a substrate-free Hf0.5Zr0.5O2 film with a thickness of 5 cation layers, cut parallel to the (111) plane of the polar Pca21 crystal (c-axis polarization, alternating hafnium and zirconium planes, H2O uptake of 2 per 45 Å² per side) was studied in one-shot HSE06 on r2SCAN+rVV10 orbitals and geometries (remark: not checked against measurements), where its energy of the uncleaved crystal above the bulk monoclinic phase (space group P21/c) equals 66.1 meV per cation. a free-standing (001) film of 6 cation layers cut from polar orthorhombic (Pca21) ZrO2 (polar axis c, with 2 HF taken up on each face per 27 Å² cell, faces named by its polarization as cut) was studied in r2SCAN on r2SCAN+rVV10 geometries (remark: not checked against measurements), where its energy of the uncleaved crystal above the bulk monoclinic phase (space group P21/c) equals 50.0 meV per cation. a free-standing (001) film of 6 cation layers cut from tetragonal (P42/nmc) HfO2 (indexed on a 3.6 × 3.6 × 5.2 Å cell, with 1 × (O replaced by 2 Cl) on each face per 25 Å² cell) was studied in r2SCAN on r2SCAN+rVV10 geometries (remark: not checked against measurements), where its energy of the uncleaved crystal above the bulk monoclinic phase (space group P21/c) equals 147.5 meV per cation.